Calculated properties

Formula & Case & Functional & Remark & Lower bound on log₁₀(r_Si3N4/r_SiO2) at 150 °C & Lower bound on log₁₀(r_Si3N4/r_SiO2) at 250 °C & Lower bound on log₁₀(r_Si3N4/r_SiO2) at 350 °C & Upper bound on log10(r_Si3N4/r_SiO2) at 150 °C & Upper bound on log10(r_Si3N4/r_SiO2) at 250 °C & Upper bound on log10(r_Si3N4/r_SiO2) at 350 °C \\
\hline
NH2/NH-terminated a-Si3N4 (4.3 and 4.3 nm⁻², respectively) versus OH-terminated a-SiO2 (4.1 nm⁻²) & initial uptake of (1,3-cyclohexadiene)(p-cymene)ruthenium with no inhibitor, precursor at 10 Pa & transition-state theory on rev-vdW-DF2//r²SCAN+rVV10 (no better than guessing on published processes) & this method missed its lab check on sticking probabilities; first steps on ideal surfaces, not a film's selectivity; one patch of a glass that a learned potential made; the limits are for a further step that takes 1 s or no time; the slab has a lower form; this approach missed its lab check on selectivity; uptake on Si3N4 may be too low; uptake on SiO2 may be too low & -15.7 & -15.0 & -14.5 & -3.1 & 0.5 & 2.1 \\